Calculated properties

Compound	Symmetry	Case	Functional	Remark	Result
intermetallic HfIrAl5	P4/mmm	point defect Ta_Hf, substitution level 1/4	r²SCAN+SOC	-	substitution energy 1.21 eV
intermetallic LaIrAl(10-10)	P-62m	6.1-Å-thick slab	r²SCAN	-	work function 2.66 eV
intermetallic Ca2Ga2Al5	P4/mmm	point defect Sn_Ga, substitution level 1/8	r²SCAN	-	lattice constant a 4.196 Å; lattice constant c 10.27 Å; mean distance from the doped site to its 5 nearest neighbours 2.757 Å; change in volume per atom 1.878 %
cadmium zinc telluride (Cd3Zn4Te7)	R3m	-	HSE	doubtful: it includes the strain energy of another functional's geometry	formation energy -0.59 eV per atom
intermetallic Sc2FeAg	P4/mmm	-	r²SCAN	-	lattice constant a 3.143 Å; lattice constant c 7.046 Å
intermetallic V5Cr4Zn	P4/mmm	-	LDA	-	calculated band gap 0.00 eV
CaMn2NP(100)	Cmcm	3.6-Å-thick slab	r²SCAN	-	calculated band gap 0.00 eV
chromium cobalt carbide (Cr2Co2C)	C2/m	-	GGA-PBEsol	-	volume 9.9 Å³ per atom
PtSbSe	P213	-	MACE-MPA-0 (machine-learned potential)	-	volume 21.5 Å³ per atom
intermetallic Ti3In(100)	I4/mmm	4.0-Å-thick slab	vdW-DF3-opt2	-	work function 3.96 eV
niobium selenide (NbSe2)	P-6m2	-	r²SCAN+D3(BJ)	-	density of states within about 0.4 eV of the Fermi level 0.724 states/eV per atom
zirconium titanium chromium carbide (ZrTi3CrC5)	R3m	neutral point defect V_Zr, calculated in a cell of 40 atoms	r²SCAN	-	density of states within about 0.4 eV of the Fermi level 0.355 states/eV per atom
intermetallic Ni3Fe(100)	P4/nmm	7.3-Å-thick slab	r²SCAN+rVV10	-	density of states within about 0.2 eV of the Fermi level 0.858 states/eV per atom; spin polarisation near the Fermi level -61.24 %; largest spin moment on one atom 3.114 μB
Zr3PtRhPdAlIn2	Pm	-	r²SCAN+rVV10	doubtful: it includes the strain energy of another functional's geometry	energy of mixing from Zr3Rh2PdAlIn2 and Zr3Pt2PdAlIn2 in the Amm2 structure -8.163 meV/atom
cobalt tin selenide (Co3Sn2Se2)	R-3m	-	GGA-PBEsol	-	lattice constant a 5.346 Å; lattice constant c 13.59 Å
barium zirconium tantalum oxide (Ba3Zr2TaO9)	P-3m1	point defect Hf_Zr, substitution level 1/4	HSE	-	substitution energy -0.08 eV